According to r2SCAN, V12PtAl3 (Pmmm) has a states at Fermi level with spin-orbit coupling of 1.10 per eV per atom and a cohesive energy with spin-orbit coupling of 4.74 eV/atom.
According to r2SCAN, HfWFe4 (F-43m, #216) has a states at Fermi level with spin-orbit coupling of 0.86 per eV per atom and a cohesive energy with spin-orbit coupling of 5.33 eV/atom.
According to r2SCAN, RhPtSb4 (P21/c) has a states at Fermi level with spin-orbit coupling of 0.51 per eV per atom.
At the r2SCAN level, Au4In3Sb3 (P3m1, #156) shows a states at Fermi level with spin-orbit coupling of 0.33 per eV per atom.
According to r2SCAN, ordered Hf0.2Zr0.8Fe (P4/mmm, #123) has a states at Fermi level with spin-orbit coupling of 0.41 per eV per atom and a cohesive energy with spin-orbit coupling of 5.19 eV/atom.
At the r2SCAN+rVV10 level, BaSc2Sb2O (P4/mmm, #123) shows a states at Fermi level with spin-orbit coupling of 0.15 per eV per atom.
According to r2SCAN+rVV10, RbTa2Se4 (C2/m, #12) has a states at Fermi level with spin-orbit coupling of 0.26 per eV per atom.
At the r2SCAN level, NpSi (Pnma, #62) shows a states at Fermi level with spin-orbit coupling of 0.70 per eV per atom.
At the r2SCAN level, Rh2GeSb (P21/m, #11) shows a states at Fermi level with spin-orbit coupling of 0.17 per eV per atom.
According to r2SCAN, AuGeS (Amm2, #38) has a states at Fermi level with spin-orbit coupling of 0.36 per eV per atom.
According to r2SCAN, Sc4Pd15Bi (P4/mmm, #123) has a states at Fermi level with spin-orbit coupling of 0.46 per eV per atom.
According to r2SCAN+rVV10, CrTa4Se4 (Pbam, #55) has a states at Fermi level with spin-orbit coupling of 0.21 per eV per atom.
According to r2SCAN+rVV10, Sr3Cu2Sb4 (C2/m, #12) has a states at Fermi level with spin-orbit coupling of 0.011 per eV per atom.
According to r2SCAN+rVV10, BaAuBi3 (Pmn21) has a states at Fermi level with spin-orbit coupling of 0.43 per eV per atom.
At the r2SCAN level, MnAu3Zn2 (P4/mmm) shows a states at Fermi level with spin-orbit coupling of 0.29 per eV per atom.
At the r2SCAN level, MgHf4Co5 (P4/mmm, #123) shows a states at Fermi level with spin-orbit coupling of 0.31 per eV per atom and a cohesive energy with spin-orbit coupling of 5.21 eV/atom.
According to r2SCAN+rVV10, SnSb (Cmcm) has a states at Fermi level with spin-orbit coupling of 0.35 per eV per atom.
At the r2SCAN level, Ca2Au6Sn3 (P-62m, #189) shows a states at Fermi level with spin-orbit coupling of 0.35 per eV per atom.
According to r2SCAN, BaAu2AlSn (P4/nmm, #129) has a states at Fermi level with spin-orbit coupling of 0.49 per eV per atom.
According to r2SCAN, Sc4Pt2Zn (R-3m, #166) has a states at Fermi level with spin-orbit coupling of 0.51 per eV per atom and a cohesive energy with spin-orbit coupling of 4.90 eV/atom.
According to r2SCAN, CePt2AlSi (P4/nmm) has a states at Fermi level with spin-orbit coupling of 0.71 per eV per atom.
According to r2SCAN, Hf2In (I4/mmm, #139) has a states at Fermi level with spin-orbit coupling of 0.41 per eV per atom.
According to r2SCAN, LaMg2Pt (Cmcm, #63) has a states at Fermi level with spin-orbit coupling of 0.49 per eV per atom and a cohesive energy with spin-orbit coupling of 3.84 eV/atom.
According to r2SCAN, Pd2Pt3Ag (P4/mmm, #123) has a states at Fermi level with spin-orbit coupling of 1.39 per eV per atom.